Simulation summary

crystal, space group, system, theory, result, experimental value
BaBe2As2, I4/mmm, no spin, DFT-PBE, mass density 5.10 g/cm³; atomization energy per atom 3.68 eV/atom, -
SrO (strontium monoxide), P6_3/mmc, -, DFT-r2SCAN, mass density 4.24 g/cm³; formation energy with respect to competing phases 86 meV per atom; atomization energy per atom 5.21 eV/atom, "SrO (Fm-3m): cohesive energy 5.2 eV per atom (atomization enthalpy at 298 K, from measured heats, thermochemical cycle); SrO (rock-salt, Fm-3m): density 5.1 g/cm³"
Sn2RuLi, Fm-3m, -, DFT-r2SCAN, mass density 8.35 g/cm³; formation energy with respect to competing phases 84 meV per atom; atomization energy per atom 3.77 eV/atom; DOS at EF 0.39 per eV per atom, -
BeCa2Ge2O7, P-42_1m, -, DFT-r2SCAN, mass density 3.91 g/cm³; formation energy with respect to competing phases 0 meV per atom; atomization energy per atom 5.58 eV/atom, -
cubic SrF2, Fm-3m, -, DFT-r2SCAN, mass density 4.30 g/cm³; atomization energy per atom 5.42 eV/atom, "density 4.24 g/cm³ (fluorite), cohesive energy 5.29 eV per atom (fluorite)"
zuktamrurite (iron diphosphide), -, -, DFT-r2SCAN, mass density 5.18 g/cm³; formation energy with respect to competing phases -37 meV per atom; atomization energy per atom 4.25 eV/atom, "density 5.107 g/cm³ (loellingite, 298 K)"
Pd4Se, Cmcm, -, DFT-r2SCAN, mass density 9.57 g/cm³; formation energy with respect to competing phases 44 meV per atom; atomization energy per atom 3.92 eV/atom; DOS at EF 0.99 per eV per atom, Pd4Se (P-421c): density 10.74 g/cm³ (pycnometry)
NiSmSb2, P4/nmm, -, DFT-r2SCAN, mass density 8.16 g/cm³; formation energy with respect to competing phases 50 meV per atom; DOS at EF 0.59 per eV per atom, -
GeS (germanium(II) sulfide), Pca2_1, -, r2SCAN+D4, mass density 3.72 g/cm³; formation energy with respect to competing phases 69 meV per atom, GeS (amorphous): density 3.31 g/cm³ (freshly precipitated powder)
Th2Ge2Te, I4/mmm, -, r2SCAN+rVV10, mass density 9.22 g/cm³; atomization energy per atom 5.58 eV/atom; DOS at EF 0.687 per eV per atom, -
BeK2O2, P2_1/c, -, r2SCAN+rVV10, mass density 2.55 g/cm³; formation energy with respect to competing phases 22 meV per atom; atomization energy per atom 4.31 eV/atom, -
TlBiAs2O8, I-4m2, -, r2SCAN+rVV10, mass density 7.05 g/cm³; formation energy with respect to competing phases 50 meV per atom; atomization energy per atom 4.12 eV/atom, -
Ba3Si6O12N2, P-3, -, DFT-r2SCAN, mass density 4.18 g/cm³; formation energy with respect to competing phases -14 meV per atom; atomization energy per atom 6.31 eV/atom, -
Au3Hf, P6_3/mmc, -, DFT-r2SCAN, mass density 17.56 g/cm³; atomization energy per atom 4.57 eV/atom; DOS at EF 0.538 per eV per atom, -
TiBaRa2O5, C2/m, -, DFT-r2SCAN, mass density 7.50 g/cm³; formation energy with respect to competing phases 45 meV per atom; atomization energy per atom 5.70 eV/atom, -
Zr5Al2Si, Cmcm, -, DFT-r2SCAN, mass density 5.47 g/cm³; formation energy with respect to competing phases 53 meV per atom; atomization energy per atom 5.60 eV/atom; DOS at EF 0.56 per eV per atom, -
NbRe47, P-62m, -, DFT-r2SCAN, mass density 20.69 g/cm³; formation energy with respect to competing phases 33 meV per atom; DOS at EF 0.74 per eV per atom, -
NiBeF6, R-3, -, r2SCAN+rVV10, mass density 4.19 g/cm³; formation energy with respect to competing phases 52 meV per atom; atomization energy per atom 4.04 eV/atom, -
URaO4, R-3m, -, r2SCAN+rVV10, mass density 9.48 g/cm³; formation energy with respect to competing phases 112 meV per atom; atomization energy per atom 6.50 eV/atom, -
IrBaP, P2_13, -, r2SCAN+rVV10, mass density 8.82 g/cm³; atomization energy per atom 5.54 eV/atom; DOS at EF 0.28 per eV per atom, -
NaBaH3, Imma, -, DFT-r2SCAN, mass density 3.41 g/cm³; atomization energy per atom 2.50 eV/atom, -
Nd4O4Se3, Amm2, -, DFT-r2SCAN, mass density 6.60 g/cm³; formation energy with respect to competing phases -21 meV per atom, density 6.76 g/cm³ (directly measured density)
antifluorite sodium polonide, -, -, r2SCAN+rVV10, mass density 4.15 g/cm³; formation energy with respect to competing phases -153 meV per atom; atomization energy per atom 2.51 eV/atom, "density 4.08 g/cm³ (fluorite type, calculated from lattice parameter)"
Ni12RaB6, R-3m, -, DFT-r2SCAN, mass density 8.24 g/cm³; formation energy with respect to competing phases -8 meV per atom; atomization energy per atom 5.25 eV/atom; DOS at EF 0.45 per eV per atom, -